Simulation summary

According to DFT (r2SCAN), a Te atom occupying an O lattice site (TeO) in monoclinic hafnium(IV) oxide (space group P2_1/c) (O site, CN = 3 (Hf), d_avg = 2.08 Å, M = 1 μB (q = +3), 0 μB (q = +2), metastable at q = +3) (remark: it has rearranged away from the named sites; one charge is never the lowest (negative U)) has a configuration coordinate displacement ΔQ for the +3/+2 transition of 2.34 amu^½ Å and a largest shift in atomic position between the relaxed +3 and +2 charge states of 0.23 angstrom.